Computed values

[r2SCAN+U] monoclinic FeCuAsO6 (No. 15): shear modulus = 63.2 GPa, Young's modulus = 165 GPa, Poisson ratio = 0.30, density = 5.47 g/cm³, hydrostatic bulk modulus = 118 GPa, universal anisotropy index = 2.3
[DFT (r2SCAN)] La6Ni2Cu (Immm): volume = 28 Å³ per atom
[DFT (r2SCAN)] rhombohedral In2Au9Sr (No. 166): mean Bader charge (Sr) = 1.51 e, mean Bader charge (Au) = -0.30 e, mean Bader charge (In) = 0.59 e
[DFT (r2SCAN)] hexagonal PtBaO3 (No. 185): elastic constant (C11) = 115 GPa, elastic constant (C12) = 48.8 GPa, elastic constant (C13) = 38.5 GPa, elastic constant (C33) = 256 GPa, elastic constant (C44) = 28.7 GPa
[DFT (r2SCAN)] bixbyite In2O3: electron effective mass = 0.21 electron masses; vs observed: electron mass 0.3 m_e (cubic)
[r2SCAN+rVV10] rhombohedral Yb2(C3H2O6)3·6H2O (No. 155): electrons per atom (filled shells, Yb 5d) = 1.1, band centre from the valence band top (filled shells, Yb 5d) = -4.19 eV, electrons per atom (filled shells, Yb 4f) = 13, band centre from the valence band top (filled shells, Yb 4f) = -1.62 eV, electrons per atom (filled shells, H 1s) = 0.4, band centre from the valence band top (filled shells, H 1s) = -7.12 eV
[DFT (r2SCAN)] cubic ZnNi4Ti (No. 216): mean Bader basin volume (Ti) = 9.9 Å³, mean Bader basin volume (Ni) = 12.2 Å³, mean Bader basin volume (Zn) = 12.5 Å³
[DFT (r2SCAN)] cubic ZnRu2W (No. 225): formation energy = -0.2 eV per atom
[r2SCAN+rVV10] rhombohedral AmCsSe2 (No. 166): magnetic moment = 1.5 μB per atom
[DFT (r2SCAN)] rhombohedral CuGePSe (No. 160): states at the Fermi level per eV per atom of its element (Cu 3d) = 0.098, states at the Fermi level per eV per atom of its element (Ge 4s) = 0.055, states at the Fermi level per eV per atom of its element (Ge 4p) = 0.038, states at the Fermi level per eV per atom of its element (P 3p) = 0.082, states at the Fermi level per eV per atom of its element (Se 4p) = 0.15
[r2SCAN+rVV10] monoclinic Ag3Po2Cl2 (No. 12): wavelength (dip in reflectance) = 640 nm, reflectance (dip in reflectance) = 27 %
[DFT (r2SCAN)] trigonal LaGeSbO6 (No. 149): bulk over shear modulus = 2.40, longitudinal sound speed = 6.33 km/s, transverse sound speed = 3.28 km/s, mean sound speed = 3.67 km/s, Debye temperature = 461 K, minimum lattice thermal conductivity = 1.3 W/(m K)